Computed values

Task: estimate the r2SCAN+rVV10 result for monoclinic SnMo2O5 [No. 15].
Answer: volume 11.7 Å³/atom

Q: What does r2SCAN+rVV10 give for Fe2Ga2Te5 [C2]?
A: The formation energy is -0.24 eV/atom.

Task: estimate the r2SCAN+rVV10 result for rhombohedral ordered Hg0.4Cd0.6Se [No. 166].
Answer: magnetic moment 0.00 μB/atom

Task: estimate the r2SCAN result for cubic ordered MnCd0.5Zn0.5 [No. 225].
Answer: density 7.41 g/cm³, energy above competing phases 97 meV/atom, cohesive energy 2.22 eV/atom and states at Fermi level 0.40 per eV per atom

Q: What does HSE06 give for triclinic K8Sr2W4ReO20(AsO4) [No. 1]?
A: The formation energy is -2.19 eV/atom.

Task: estimate the r2SCAN+U result for monoclinic Cu3NiO6 [No. 14].
Answer: density 5.84 g/cm³ and energy above competing phases 93 meV/atom

Task: estimate the r2SCAN result for Li2ScGa [Fm-3m].
Answer: magnetic moment 0.00 μB/atom

Task: estimate the r2SCAN+U result for tetragonal NaCo2O4 [No. 141].
Answer: largest atomic moment 1.06 μB, magnetisation 0.00 T and lead of parallel spins over the best other order -2 meV per magnetic atom
As measured, Na0.5CoO2 (alloy, Pmmn) has an ordered moment of 0.34 μB (for Co, Co1 site (larger moment), low temperature, neutron diffraction).

Q: What does r2SCAN+rVV10 give for monoclinic LaGa2P3 [No. 11]?
A: The magnetic moment is 0.00 μB/atom.

Task: estimate the r2SCAN+rVV10 result for triclinic YAgTa2Te6 [No. 2].
Answer: energy above competing phases 45 meV/atom, cohesive energy 4.57 eV/atom and states at Fermi level 0.36 per eV per atom

Task: estimate the r2SCAN+rVV10 result for PtIn2GeS5 [P32].
Answer: formation energy -0.63 eV/atom

Q: What does r2SCAN+rVV10 give for HBO2 [Pna21]?
A: The calculated band gap is 7.81 eV.